| formula | symmetry | case | method | remark | result |
|---|---|---|---|---|---|
| Mg14YMn | P-6m2 | neutral Mg vacancy (next to 10 Mg and 2 Y), 32-atom simulation cell | DFT (PBEsol) | - | density of states within about 0.4 eV of the Fermi level 0.594 states/eV per atom; spin polarisation near the Fermi level -13.13 %; net spin moment of the cell 8.035 μB |
| BaPtBi3 | P1 | La substituting for Ba, 1 in 6 | r²SCAN+SOC | - | density of states within about 0.4 eV of the Fermi level 0.495 states/eV per atom |
| Sc4Pt2AgCu | R-3m | neutral Sc vacancy (next to 3 Ag, 1 Cu, 4 Pt and 6 Sc), 32-atom simulation cell | DFT (r2SCAN) | - | density of states within about 0.4 eV of the Fermi level 0.652 states/eV per atom |
| Ca3Ag2Ga | P4/mmm | - | GAM | - | density of states within about 0.4 eV of the Fermi level 0.618 states/eV per atom |
| WMoIrAg | Pmm2 | neutral W on the Ag site (next to 4 Ag, 6 Mo and 2 W), 32-atom simulation cell | DFT (r2SCAN) | - | density of states within about 0.4 eV of the Fermi level 0.681 states/eV per atom |
| Au2InAl3 | P-4m2 | neutral Au-on-In antisite, 24-atom cell | DFT (PBEsol) | - | density of states within about 0.4 eV of the Fermi level 0.317 states/eV per atom |
| WRuNi2 | I-4m2 | Au substitutional on Ru, 1 of 8 replaced | vdW-DF2 | - | density of states within about 0.4 eV of the Fermi level 0.901 states/eV per atom |
| L12 Pt3Sn | - | - | DFT (r2SCAN) | - | density of states within about 0.4 eV of the Fermi level 0.319 states/eV per atom |
| SnGe8C | Cm | Al substitutional on Ge (site 4 of 8), 1 of 24 replaced | hybrid DFT (HSE06) | - | density of states within about 0.4 eV of the Fermi level 0.090 states/eV per atom |
| BaMg6Ag2 | P4/mmm | In substituting for Mg (site 2 of 3), 2.08% In | DFT (r2SCAN) | - | density of states within about 0.4 eV of the Fermi level 0.464 states/eV per atom |
| ordered Ta0.5Nb0.5C | P-6m2 | N substitutional on C (next to 3 Nb and 2 Ta), 1 of 16 replaced | hybrid DFT (HSE06) | doubtful | density of states within about 0.4 eV of the Fermi level 0.322 states/eV per atom |
| Zr2Pt4S6AsSe5 | P3m1 | mid pair | r²SCAN+D3(BJ) | - | density of states within about 0.4 eV of the Fermi level 0.210 states/eV per atom |
| ThSi2-type yttrium disilicide | - | Ag substitutional on Si, 25% Ag doping | DFT (LDA) | - | density of states within about 0.4 eV of the Fermi level 0.350 states/eV per atom |
| Sc2Ti2BiSb | I4mm | neutral Sc on the Bi site, 30-atom simulation cell | AM05 | - | density of states within about 0.4 eV of the Fermi level 1.172 states/eV per atom |
| CaPdAuAg | I-4m2 | Cu substitutional on Au, 1 of 8 replaced | DFT (r2SCAN) | - | density of states within about 0.4 eV of the Fermi level 0.270 states/eV per atom |
| Ru2Co4Cu | P3m1 | - | DFT (r2SCAN) | - | density of states within about 0.4 eV of the Fermi level 0.846 states/eV per atom; spin polarisation near the Fermi level -40.28 %; largest spin moment on one atom 1.945 μB |